r2SCAN+rVV10 predicts that a Ti2Co3Ga(10-10) slab in P-3m1 (3.5 Å thick film) (remark: doubtful) has a workfunction of 4.00 eV.
SCAN+rVV10 predicts that a Fe(W) center (next to 4 V and 4 W) in NbVW2 in F-43m (6.25% Fe-doped) has a DOS within ~0.4 eV of E_F of 0.740 states/eV per atom.
DFT-r2SCAN predicts that a Li(i)× center in CaFeGaO4 in Cmcm (28 atoms/cell) (remark: doubtful) has a total spin moment m_s of the cell of 0.403 μB and a largest on-site spin moment of 3.812 μB.
DFT-HSE06 predicts that a V(Li)× center in LiNbIrAl in F-43m (32 atoms/cell) has a calculated largest gap near E_F of 0.611 eV and a calculated electronic gap between occupied and empty levels of 0.000 eV.
SOGGA gives an In4GaAs3Sb2(010) slab in Cm (4.4 Å thick film) a CBM depth below vacuum of 3.65 eV.
PET-MAD-S 1.6+D3(BJ) (machine-learned potential) predicts that a Pb4AsI5(100) slab in C2/m (9.6 Å thick film) has a surface energy σ of 0.17 J/m^2.
PET-MAD-S 1.6+D3(BJ) (machine-learned potential) gives CaIn2Te4 in I422 a formation energy from the elements of -0.80 eV per atom.
r2SCAN+rVV10 predicts that a Ta5Co(010) slab in Cmmm (13.3 Å thick film) has a calculated bandgap energy of 0.00 eV.
r2SCAN+D3(BJ) gives Cd3Zn2S2Se3 in R3m a calculated bandgap energy of 1.10 eV.
DFT-HSE06 predicts that NiTeO4 in Imma (remark: not the ground state) has a calculated largest gap near E_F of 2.559 eV, a calculated electronic gap between occupied and empty levels of 2.559 eV and a largest on-site spin moment of 1.729 μB.
WC predicts that MgGaAs in C2 (remark: doubtful: the gap is so narrow that the bands may be crossed or inverted) has a calculated bandgap energy of 0.02 eV.
DFT-HSE06 predicts that A-type Y2O3 in P-3m1 has a lattice parameter a of 3.645 Å and a unit-cell parameter c of 5.844 Å.
DFT-r2SCAN predicts that a W(Al) center in A15 Mo3Al (site fraction 1/8) has a DOS within ~0.4 eV of E_F of 0.499 states/eV per atom.
DFT-HSE06 gives a V(Ta)× center (site 2 of 3) in TiTa5C3 in R3 (supercell size: 36 atoms, reference: pure elements) (remark: doubtful: it includes the strain energy of another functional's geometry) a formation enthalpy of 6.31 eV.
DFT-PBEsol gives HfTi5V2N4 in Pm a DOS within ~0.4 eV of E_F of 0.565 states/eV per atom.
revTPSS gives an Au(Sn) center in ilmenite CdSnO3 (site fraction 1/8) a total spin moment m_s of the cell of 1 μB and a largest on-site spin moment of 0.336 μB.